- initially bare GaN(10-10), after replacing 2 N by 3 O at 3.0 places per nm², periodic surface cell, 0.99 nm² in area: RPBE//r2SCAN+rVV10 shift of the vacuum level from the unmodified surface, relative to the potential deep in the slab 1.42 eV
- silicon (111) surface, fully fluorine-terminated with one F per top Si atom, after adsorbing 6.9 F per nm², periodic surface cell, 1.15 nm² in area: r2SCAN+rVV10 (remark: a rebuilt layer, which a real surface needn't reach; this method missed its lab check on level shifts) shift of the vacuum level from the unmodified surface, relative to the potential deep in the slab -0.13 eV
- Ge(100)-(2×1), with one OH and one H on each dimer, and every OH on the same side of the row, after replacing 0.8 OH per nm² by F, 1.28 nm² cell: rev-vdW-DF2//r2SCAN+rVV10 (remark: r2SCAN+rVV10 missed its lab check on level shifts) shift of the vacuum level from the unmodified surface, relative to the potential deep in the slab 0.25 eV